Formula	Method	Conduction band offset ΔE$_c$ (positive if lower in AlAs$_{0.5625}$P$_{0.4375}$) [eV]	Valence band offset ΔE$_v$ (positive if lower in GaAs$_{0.1875}$P$_{0.8125}$) [eV]	Calculated E$_g$(AlAs$_{0.5625}$P$_{0.4375}$) [eV]	Calculated E$_g$(GaAs$_{0.1875}$P$_{0.8125}$) [eV]
interface of AlAs$_{0.5625}$P$_{0.4375}$ with GaAs$_{0.1875}$P$_{0.8125}$ grown on GaP(001)	HSE06 with spin–orbit coupling	0.552	-0.315	1.806	2.042